Simulation summary

| formula | system | method | kinetic energy of the H along the normal (at 2.03 fs) [eV] | kinetic energy of the H along the normal (at 4.65 fs) [eV] | kinetic energy of the H along the normal (at 8.5 fs) [eV] | kinetic energy of the H along the normal (at 13.92 fs) [eV] |
|---|---|---|---|---|---|---|
| fully H-terminated Si(110) surface dosed with a further 4.8 H atoms per nm² | recoil ejection of H from the surface, one trajectory with 4.049 eV imparted along the outward normal to the topmost atom, H, held to the surface by 1 H-Si bond, 1.25 nm² surface cell at 0 K | r²SCAN molecular dynamics | 2.93 | 1.41 | 0.62 | 0.31 |